Simulation summary

Crystal & Space group & Functional & Result \\
\hline
triclinic Ba2As2O7 & P-1 & DFT (r2SCAN) & bulk modulus 45 GPa \\
Ca3Al2Ge3O12 & Ia-3d & r2SCANh & volume 11.0 Å³/atom \\